Computed values

Within r²SCAN, ZrCoSn (#189) is found to have a shear modulus of elasticity of 78 GPa and a Young's modulus (Y) of 197 GPa.

Within r²SCAN, LiCaMgSiN3 (C2/m) is found to have a shear modulus of elasticity of 72 GPa and a Young's modulus (Y) of 178 GPa.

Within r²SCAN, NbVP (Pnma) is found to have a shear modulus of elasticity of 122 GPa and a Young's modulus (Y) of 311 GPa.

La2Rh6B (Fm-3m) was studied in r²SCAN, where its shear modulus of elasticity equals 60 GPa and its Young's modulus (Y) equals 160 GPa.

In the lab, LiNbO3 (R3c) shows a shear modulus of 68 GPa and a Young's modulus of 170 GPa. Within r²SCAN, ilmenite-type LiNbO3 (R-3) is found to have a shear modulus of elasticity of 41 GPa and a Young's modulus (Y) of 106 GPa.

Within r²SCAN, V-phase Ti4Ni4Si7 is found to have a shear modulus of elasticity of 112 GPa and a Young's modulus (Y) of 279 GPa.

Within r²SCAN, CuCrZrSe4 (#91) is found to have a shear modulus of elasticity of 30 GPa and a Young's modulus (Y) of 80 GPa.

Y2Hf2N3 (C2/m) was studied in r²SCAN, where its shear modulus of elasticity equals 113 GPa and its Young's modulus (Y) equals 277 GPa.

CaNi2Ge2 (I4/mmm) was studied in r²SCAN, where its shear modulus of elasticity equals 45 GPa and its Young's modulus (Y) equals 117 GPa.

Ga2SiS (#122) was studied in r2SCAN+rVV10, where its shear modulus of elasticity equals 41 GPa and its Young's modulus (Y) equals 103 GPa.

YAlTeO6 (P-31c) was studied in r2SCAN+rVV10, where its shear modulus of elasticity equals 87 GPa and its Young's modulus (Y) equals 223 GPa.

Y(NO3)3 (yttrium(III) nitrate) (#14) was studied in r²SCAN, where its shear modulus of elasticity equals 13 GPa and its Young's modulus (Y) equals 32 GPa.

V2SnC MAX phase was studied in r²SCAN, where its shear modulus of elasticity equals 82 GPa and its Young's modulus (Y) equals 204 GPa.

Bi2Ga4O9 (#55) was studied in r2SCAN+rVV10, where its shear modulus of elasticity equals 58 GPa and its Young's modulus (Y) equals 148 GPa.

CoSn (#198) was studied in r²SCAN, where its shear modulus of elasticity equals 55 GPa and its Young's modulus (Y) equals 144 GPa.

Experiment gives Ni3Si (Pm-3m) a Young's modulus of 139.3 GPa. Within r²SCAN, Ni3Si (trinickel silicide) (#221) is found to have a shear modulus of elasticity of 117 GPa and a Young's modulus (Y) of 302 GPa.

Within r²SCAN, La4SiO2 (Cmcm) is found to have a shear modulus of elasticity of 42 GPa and a Young's modulus (Y) of 107 GPa.

Within r²SCAN, LiScSi2O6 pyroxene (#15) is found to have a shear modulus of elasticity of 66 GPa and a Young's modulus (Y) of 166 GPa.

Within r²SCAN, Fe8Co2Ge (#12) is found to have a shear modulus of elasticity of 82 GPa and a Young's modulus (Y) of 213 GPa.

Within r2SCAN+U, Mn2O3 (dimanganese trioxide) (#61) is found to have a shear modulus of elasticity of 53 GPa and a Young's modulus (Y) of 143 GPa.

Within r²SCAN, K2CdZnF6 (#123) is found to have a shear modulus of elasticity of 30 GPa and a Young's modulus (Y) of 78 GPa.

Within r2SCAN+rVV10, Na2H4Te2O7 (P-1) is found to have a shear modulus of elasticity of 17 GPa and a Young's modulus (Y) of 41 GPa.

Within r²SCAN, V3GaC2 (#194) is found to have a shear modulus of elasticity of 152 GPa and a Young's modulus (Y) of 370 GPa.

Mg2Au3Ga (#164) was studied in r²SCAN, where its shear modulus of elasticity equals 17 GPa and its Young's modulus (Y) equals 48 GPa.

Within r2SCAN+U, MnVO4 (#63) is found to have a shear modulus of elasticity of 41 GPa and a Young's modulus (Y) of 109 GPa.

Within r2SCAN+rVV10, ZnGaAsS (Pmn21) is found to have a shear modulus of elasticity of 41 GPa and a Young's modulus (Y) of 104 GPa.

In experiments on Bi2O3 (β (tetragonal)), the Young's modulus is 90 GPa (490 nm film on fused quartz, (021) oriented, nanoindentation). alpha-bismuth trioxide (#14) was studied in r²SCAN, where its shear modulus of elasticity equals 30 GPa and its Young's modulus (Y) equals 77 GPa.

Within r²SCAN, La4O4Se3 (#38) is found to have a shear modulus of elasticity of 32 GPa and a Young's modulus (Y) of 84 GPa.

Nb2V3Si (P63/mmc) was studied in r²SCAN, where its shear modulus of elasticity equals 78 GPa and its Young's modulus (Y) equals 207 GPa.

Nb6PtIn (Pm-3) was studied in r²SCAN, where its shear modulus of elasticity equals 72 GPa and its Young's modulus (Y) equals 192 GPa.

Dy3Ni2Ge3 (#63) was studied in r²SCAN, where its shear modulus of elasticity equals 66.9 GPa and its Young's modulus (Y) equals 165 GPa.

Within r²SCAN, Fe7Si2 (#164) is found to have a shear modulus of elasticity of 69 GPa and a Young's modulus (Y) of 185 GPa.